At the ωB97X-D3(BJ) level, the transition state of the gas-phase protolysis Hf(N(CH3)2)3Cp + CH3OH → Hf(N(CH3)2)3(CH3O) + CpH (singlet path) shows a Hf-C distance (breaking bond) of 2.73 Å, a Hf-C Mayer bond order (breaking bond) of 0.57, a H-O distance (breaking bond) of 1.29 Å, a H-O Mayer bond order (breaking bond) of 0.34, a Hf-O distance (forming bond) of 2.10 Å and a Hf-O Mayer bond order (forming bond) of 0.63.

At the ωB97X-D3(BJ) level, the transition state of the gas-phase reaction Hf(MeCp)2(CH3)2 + HOSiH2OSiH2OH → Hf(OSiH2OSiH2OH)(MeCp)2(CH3) + CH4 (singlet path, step 2 of 2; path: direct proton transfer from the second OH; second reactant: a molecular model of a pair of neighbouring silanols; surface modeled: silica) shows a Hf-C distance (bond that the reaction breaks) of 4.82 Å, a Hf-C Mayer bond order (bond that the reaction breaks) of 0.00, a H-O distance (shorter bond that the reaction breaks) of 1.24 Å, a H-O Mayer bond order (shorter bond that the reaction breaks) of 0.39, a H-O distance (longer bond that the reaction breaks) of 5.99 Å and a H-O Mayer bond order (longer bond that the reaction breaks) of 0.00.

According to ωB97X-D3(BJ), the transition state of the gas-phase reaction Hf(CH3)2Cp2 + Si(OH)3(Si(OH)3) → Hf(Si(OH)3)(CH3)Cp2 + Si(OH)3(CH3) (singlet path, step 1 of 2; second reactant: a molecular model of an oxygen vacancy, which is an Si-Si bond; surface modeled: silica) (remark: another of the model's groups binds in the highest saddle, which may lie too low) has a Hf-C distance (bond that the reaction breaks) of 2.56 Å, a Hf-C Mayer bond order (bond that the reaction breaks) of 0.56, a Si-Si distance (bond that the reaction breaks) of 2.32 Å, a Si-Si Mayer bond order (bond that the reaction breaks) of 0.90, a Hf-Si distance (bond that the reaction forms) of 3.32 Å and a Hf-Si Mayer bond order (bond that the reaction forms) of 0.06.